| Formula | Symmetry | System | Functional | Calculated E_g (direct) [eV] | experiment |
|---|---|---|---|---|---|
| zinc-blende CdSe | F-43m | pressure: 6 GPa | GW (G₀W₀@PBE) | 1.514 | CdSe (zincblende, F-43m) at ambient pressure: band gap 1.7 eV (300 K) |
| rhombohedral Mg1 O3 Ti1 | R3m | - | GW (G₀W₀@PBE) | 4.325 | Mg1 O3 Ti1 (geikielite, R-3): band gap 3.7 eV |
| ZrPtS4 | - | sheet, +1.6% uniaxial strain along a shortest lattice vector | HSE06 hybrid DFT | 2.065 | - |
| rhombohedral Al1 As1 Ga1 Sb1 | R3m | (10-10) in-plane biaxial strain of +2% | HSE06@PBE | 0.720 | - |
| GeSi2N4 | Pm | -0.8% biaxial strain in the (001) plane | GFN1-xTB (tight binding) | 3.959 | - |
| monoclinic Ge3 O8 Si1 | P2/m | (100) in-plane biaxial strain of +1% | HSE06@PBE | 4.054 | - |
| trigonal Ga6 In2 Se7 Te1 | P3m1 | shear strain of +5.4% between the [1-100] and [0001] directions | HSE06@PBE | 0.976 | - |
| BiAsO4 | I-4 | at 0.5 GPa | HSE06 hybrid DFT | 4.661 | - |
| K2GeAs2 | Ibam | +3% biaxial strain in the (001) plane, other dimensions held | HSE06@PBE | 1.629 | - |
| monoclinic Nb1 O5 Ta1 | Pm | pressure: 12 GPa | HSE06@PBE | 5.165 | - |
| HfSn3S6Se2 | Cm | - | GLLB-SC | 1.185 | - |
| orthorhombic O9 Pb3 Sn2 Zr1 | Pmm2 | (001) in-plane biaxial strain of +0.5% | HSE06@PBE | 3.328 | - |
| hexagonal Ga1 In1 S2 | P-6m2 | - | DFT-LDA | 0.820 | - |
| Bi2 S1 Te2 | - | atomically thin sheet, uniaxially strained by +3.6% along a shortest lattice vector | RPBE+D3 | 1.010 | - |
| rhombohedral H2 Hf1 O6 Te1 | R-3 | - | GW (G₀W₀@PBEsol) | 4.914 | - |
| tetragonal O3 W1 | P-421m | - | HSE06@PBE | 2.898 | O3 W1 (P21/c): smallest direct gap 3.5 eV (direct optical gap, photoelectrochemical) |